| compound | case | theory | nearest-neighbour N–Te distance, charge state 0 [Å] | nearest-neighbour N–Te distance, charge state -1 [Å] |
|---|---|---|---|---|
| t-Te | N in an interstitial position | DFT-HSE06 | 2.00 | 1.94 |